Computed values

Compound & Space group & Method & ΔE_f [eV atom⁻¹] \\
\hline
Zr4As3 (zirconium arsenide) & I-43d & r²SCAN & -1.18 \\